| Crystal | Symmetry | Case | Functional | Remark | Result |
|---|---|---|---|---|---|
| polar o-phase (Pca21) ZrO2 (011) film with 8 layers of metal ions and vacuum on both sides | - | polar axis ∥ c, 1 × (O → N at the P+ surface, O → F at the P− surface)/38 Å² | r²SCAN+rVV10 | not checked against measurements | change from the bulk in the spacing between cation layers 7 and 8 (counted from the polarization's positive face) -9.8 % |
| a free-standing (-111) film of 5 cation layers cut from monoclinic (P21/c) Hf0.5Zr0.5O2 | - | Hf and Zr in alternate planes, with 3 H2O taken up on each face per 44 Å² cell | r²SCAN+rVV10 | not checked against measurements | mean bond length in cation layer 1 (counted from the surface, mean of both faces) 2.143 Å; mean bond length in cation layer 2 (counted from the surface, mean of both faces) 2.133 Å; mean bond length in cation layer 3 (counted from the surface, mean of both faces) 2.133 Å |
| cubic yttrium oxide | Ia-3 | native oxygen interstitial, charge -2, atom: O with 4 Y at 2.22 Å and 6 O at 2.63 to 2.68 Å, part of the defect | r2SCAN | - | Bader charge of O (ground state) -1.40 e; change in the Bader charge of O (from the perfect crystal) 0.07 e |
| Rh/Si-terminated B20 RhSi(100) with a flat, clean surface | - | cut with its top layer 0.89 Å above the next (Rh/Si) layer, primitive surface cell | r2SCAN | - | relaxation of the top interlayer spacing (negative if it contracts) -18.7 % |
| gas-phase reaction WF4 + SiH4 → WHF3 + SiH3F | - | - | CCSD(T)//PBE0-D3(BJ) | not checked against measurements; the products need a change of spin; oxidative addition wasn't searched | activation enthalpy at 298 K (one step, from separated reactants) 63.8 kJ/mol |
| vacancy-compensated Mg-doped Pca2₁ Hf0.5Zr0.5O2, Mg on 3.12% of cation sites and vacancies on 1.56% of O sites | - | (111) film, 0% biaxial strain, Zr16Hf15MgO63 SQS cell, homogeneous polarization switching via the tetragonal phase | r²SCAN+rVV10 | - | mean travel of the anions relative to the cations 0.537 Å; effective charge of an anion over its travel -1.96 e |
| GaP biaxially strained to match the underlying Si(001) substrate | - | mean line of the regular Si atoms inside the Si in a stack | PBEsol on HSE06 geometries | one small model of the interface; the frozen core made Si's shifts 12% too large in test molecules | standard deviation over atoms of the initial-state Si 2p shift 0.02 eV |
| diamond cubic silicon | Fd-3m | lattice vacancy, charge +1, spin 1/2, about D2d symmetry, nucleus: Si with 4 Si at 2.35 to 2.41 Å, 3.95 Å from the atom with the most spin, mean of 4 alike | HSE06 | the ground state is unsure; may not be the lowest state of this charge; not fully relaxed; not the lowest state that a search found; the isotropic part lacks core polarization | principal ²⁹Si hyperfine value (smallest in size) -3.65 MHz; principal ²⁹Si hyperfine value (middle in size) -4.05 MHz; principal ²⁹Si hyperfine value (largest in size) -6.23 MHz |
| amorphous indium zinc oxide with an atomic In:Zn ratio of 1:3 | - | In atom (with a share of the trapped electrons; neighbours O at 2.13, 2.25, 2.25 and 2.27 Å; nearest metal Zn at 2.70 Å; 4.24 Å from the defect) at interstitial H (charge -1; as a hydroxyl; nearest metals Zn at 2.2 Å, Zn at 2.3 Å, In at 2.5 Å, In at 2.6 Å and In at 2.6 Å) | r2SCAN | a learned potential made the glass; it may ionize in a larger cell; metals trap two of the electrons, and in HSE06 such forms are almost never as stable as charge +1; includes a lasting rearrangement of the glass | gain of s electrons in the atom's sphere (relative to the same atom without the defect) 0.11 |
| gas-phase ion-pair formation e⁻ + GeEt2Cl2 → GeEtCl2⁻ + C2H5⁺ + e⁻ | - | - | ωB97M-V//ωB97X-D3(BJ) | not checked against measurements | thermochemical threshold energy at 0 K 8.32 eV |
| the gas-phase dissociation Ti(NH2)3 → Ti(NH2)2 + NH2 | - | - | ωB97M-V//ωB97X-D3(BJ) | not checked against measurements | bond dissociation energy at 0 K 4.07 eV |
| Ru (0001), bare | - | reaction [C4H9S]* + MoO2Cl2 → Cl* + [C4H9S]MoO2Cl* at a full inhibitor layer of butanethiol (bound by BuSH → C4H9S* + ½ H2; 5.7 per nm²), slab cell with a surface area of 1.57 nm² | optB88-vdW//r²SCAN+rVV10 | not checked against measurements; the separated products may be too high | reaction energy (from the separated reactants to the separated products) 1.41 eV |